{"compound": "HfZr4N5", "space_group": "R-3m", "method": "PET-OMat-S (machine-learned potential)", "lowest zone-centre optic mode frequency (negative when imaginary) [cm-1]": 86.11}
{"compound": "CV2", "space_group": "P-3m1", "method": "GFN1-xTB (tight binding)", "lowest zone-centre optic mode frequency (negative when imaginary) [cm-1]": 148.4}
{"compound": "LiMn2InTe4", "space_group": "I-42m", "method": "MACE-MPA-0 (machine-learned potential)", "lowest zone-centre optic mode frequency (negative when imaginary) [cm-1]": 46.54}
{"compound": "TiPd6Ge3Si3", "space_group": "P3m1", "method": "MACE-MPA-0 (machine-learned potential)", "remark": "not the ground state", "lowest zone-centre optic mode frequency (negative when imaginary) [cm-1]": -106.2}
{"compound": "NaZnAs", "space_group": "P4/nmm", "method": "PBE", "lowest zone-centre optic mode frequency (negative when imaginary) [cm-1]": 57.15}
{"compound": "Ni2PAs", "space_group": "P-6m2", "system": "under biaxial strain of +3% in the (0001) plane, other dimensions fixed", "method": "PET-OMAD-S (machine-learned potential)", "lowest zone-centre optic mode frequency (negative when imaginary) [cm-1]": 98.69}
{"compound": "Li2SrGa2", "space_group": "I4/mmm", "system": "ε_biax = +1% in the (001) plane", "method": "PET-OMat-S (machine-learned potential)", "lowest zone-centre optic mode frequency (negative when imaginary) [cm-1]": 70.57}
{"compound": "cadmium iodide (CdI2)", "system": "sheet, under an in-plane biaxial strain of -3%", "method": "SevenNet-0 (machine-learned potential)", "lowest zone-centre optic mode frequency (negative when imaginary) [cm-1]": 44.77}
{"compound": "SrMgSe2", "space_group": "R-3m", "system": "ε_biax = +0.75% in the (0001) plane", "method": "PBEsol+D3", "lowest zone-centre optic mode frequency (negative when imaginary) [cm-1]": 119.8}
{"compound": "Mg2ZnO3", "space_group": "P-3m1", "system": "ε_biax = +0.5% in the (11-20) plane", "method": "PBEsol", "lowest zone-centre optic mode frequency (negative when imaginary) [cm-1]": 137.0, "mean clamped-ion dielectric constant": 3.733}
{"compound": "ZrTaC2", "space_group": "P4/mmm", "method": "PET-MAD-S 1.6 (machine-learned potential)", "lowest zone-centre optic mode frequency (negative when imaginary) [cm-1]": 155.5}
{"compound": "LaBiAl2O6", "space_group": "P4/mmm", "method": "PBE", "lowest zone-centre optic mode frequency (negative when imaginary) [cm-1]": -118.9, "mean clamped-ion dielectric constant": 6.057}
{"compound": "Ga3AlAs4", "space_group": "P-4m2", "method": "PET-OMAD-S (machine-learned potential)", "lowest zone-centre optic mode frequency (negative when imaginary) [cm-1]": 63.52}
{"compound": "Li9P2N", "space_group": "R-3m", "method": "PBEsol", "lowest zone-centre optic mode frequency (negative when imaginary) [cm-1]": -88.11, "mean clamped-ion dielectric constant": 5.721, "zero-frequency electronic refractive index (directional average)": 2.392}
{"compound": "arsenic triselenide (As2Se3)", "system": "sheet", "method": "PBEsol", "lowest zone-centre optic mode frequency (negative when imaginary) [cm-1]": 23.91}
{"compound": "Sc2ZrO5", "space_group": "Cmc21", "method": "rigid-ion Morse (force field)", "lowest zone-centre optic mode frequency (negative when imaginary) [cm-1]": 116.3}
{"compound": "InAlN2", "space_group": "R-3m", "system": "constrained to the ScAlN2 lattice", "method": "PBE", "lowest zone-centre optic mode frequency (negative when imaginary) [cm-1]": 209.8, "mean clamped-ion dielectric constant": 6.915}
{"compound": "Al4C2Ge", "space_group": "R3m", "method": "PET-OMat-S (machine-learned potential)", "lowest zone-centre optic mode frequency (negative when imaginary) [cm-1]": 56.46}
{"compound": "CoF2", "space_group": "P42/mnm", "method": "PBE", "remark": "not the ground state", "lowest zone-centre optic mode frequency (negative when imaginary) [cm-1]": 78.98}
{"compound": "GeSi2", "space_group": "P-3m1", "system": "uniaxial strain ∥ [1-100]: +2.4%, transverse dimensions constant", "method": "GFN1-xTB (tight binding)", "lowest zone-centre optic mode frequency (negative when imaginary) [cm-1]": 62.18}
{"compound": "In3AlP4", "space_group": "P-43m", "method": "r2SCAN+D3(BJ)-ATM", "lowest zone-centre optic mode frequency (negative when imaginary) [cm-1]": 69.11}
{"compound": "YPbPS", "space_group": "P4/mmm", "system": "ε_biax = +2.4% in the (001) plane", "method": "PBE", "lowest zone-centre optic mode frequency (negative when imaginary) [cm-1]": 54.28}
{"compound": "Ti6AlN7", "space_group": "C2/m", "method": "SevenNet-0 (machine-learned potential)", "lowest zone-centre optic mode frequency (negative when imaginary) [cm-1]": 166.6}
{"compound": "FeB-type titanium monosilicide", "method": "MACE-MPA-0 (machine-learned potential)", "lowest zone-centre optic mode frequency (negative when imaginary) [cm-1]": 136.8}
{"compound": "In3GaSe4", "space_group": "Cmmm", "system": "constrained to the In3GaTe4 lattice", "method": "r2SCAN", "lowest zone-centre optic mode frequency (negative when imaginary) [cm-1]": -110.9}
{"compound": "GeSi3", "space_group": "Imm2", "system": "ε_biax = +0.5% in the (010) plane", "method": "PBEsol", "lowest zone-centre optic mode frequency (negative when imaginary) [cm-1]": 71.17}
{"compound": "Ti3Sn", "space_group": "Pm-3m", "system": "-1.5% uniaxial strain parallel to [001]", "method": "PBE", "lowest zone-centre optic mode frequency (negative when imaginary) [cm-1]": 152.9}
{"compound": "fluorite-type PtSn2", "space_group": "Fm-3m", "method": "PBE", "lowest zone-centre optic mode frequency (negative when imaginary) [cm-1]": 121.5}
{"compound": "YAlN2", "space_group": "I41/amd", "method": "PBE", "lowest zone-centre optic mode frequency (negative when imaginary) [cm-1]": -296.9}
{"compound": "In4Se3S", "space_group": "Pm-3m", "system": "-1.5% uniaxial strain along [111]", "method": "LDA", "lowest zone-centre optic mode frequency (negative when imaginary) [cm-1]": 36.92}
{"compound": "PbSnSe2", "space_group": "R-3m", "system": "constrained to the PbSnS2 lattice", "method": "MACE-MPA-0 (machine-learned potential)", "lowest zone-centre optic mode frequency (negative when imaginary) [cm-1]": 70.92}
{"compound": "V3Fe", "space_group": "Fm-3m", "method": "SevenNet-0 (machine-learned potential)", "lowest zone-centre optic mode frequency (negative when imaginary) [cm-1]": 74.70}